Calculated properties

According to hybrid DFT (HSE06), orthorhombic Ag5 Ca6 Ir1 (Cmmm, orthorhombic) has a calculated bandgap energy of 0.0 eV.
At the hybrid DFT (HSE06) level, Cd2ZnSe2Te (Cm) shows a calculated bandgap energy of 0.8 eV.
According to hybrid DFT (HSE06), tetragonal Cu1 Ni1 (I4_1/amd, tetragonal) has a calculated bandgap energy of 0.0 eV.
At the HISS level, the (100) surface of tetragonal C2 Co1 Sc1 (P4/nmm, tetragonal) (film thickness 8.3 Å) shows a calculated bandgap energy of 0.0 eV.